Calculations on Zn₃PCl₂I (Pm) with DFT (PBEsol) yield a lowest optical phonon at the zone centre (negative if imaginary) of 45.06 cm⁻¹, a mean electronic relative permittivity of 5.052 and a long-wavelength refractive index (mean over directions) of 2.248.
Calculations on β-Sn (I41/amd) (+0.5% uniaxial strain along [100]) with DFT (PBEsol) yield a lowest optical phonon at the zone centre (negative if imaginary) of 43.94 cm⁻¹.
Calculations on Rb2OsO2F4 (C2/m) (+1.5% shear strain between [010] and [100]) with DFT (PBEsol) yield a lowest optical phonon at the zone centre (negative if imaginary) of 62.65 cm⁻¹.
Calculations on germanium tetrachloride (I-42m) with DFT-LDA yield a lowest optical phonon at the zone centre (negative if imaginary) of 65.32 cm⁻¹.
With DFT (r2SCAN), we obtain for AgPdLu₂ (P4/mmm) (in the Y₂PdAg lattice) a lowest optical phonon at the zone centre (negative if imaginary) of 57.86 cm⁻¹.
With MACE-MPA-0 (machine-learned potential), we obtain for Lu₂NO (R-3m) a lowest optical phonon at the zone centre (negative if imaginary) of 114.0 cm⁻¹.
With DFT (r2SCAN), we obtain for ordered VGe₀.₂₅Sn₀.₇₅ (Amm2) a lowest optical phonon at the zone centre (negative if imaginary) of -89.87 cm⁻¹.
With DFT (PBEsol), we obtain for Li₆PO₅F (F-43m) a lowest optical phonon at the zone centre (negative if imaginary) of -191.2 cm⁻¹, a mean electronic relative permittivity of 2.463, a long-wavelength refractive index (mean over directions) of 1.569 and a birefringence (extraordinary less ordinary index) of 0.000.